crystal; case; theory; remark; log10(net TOF / s⁻¹) at 150 °C, without competing reactions; log10(net TOF / s⁻¹) at 250 °C, without competing reactions; log10(net TOF / s⁻¹) at 350 °C, without competing reactions; log10(net TOF / s⁻¹) at 450 °C, without competing reactions
a-Al2O3 with an OH site density of 7.2 sites/nm²; "reaction C3H7O* + H2 → iPrOH + H* at a full inhibitor layer of isopropanol (bound by iPrOH + OH* → C3H7O* + H2O; 3.6 per nm²), 1.11 nm² cell, gas at 10 Pa"; transition-state theory on HSE06-D3(BJ)//r2SCAN+rVV10; "r2SCAN+rVV10 missed its lab check on layers' densities and losses; one patch of a glass that a learned potential made; the slab has a lower form"; -20.1; -14.7; -11.2; -8.7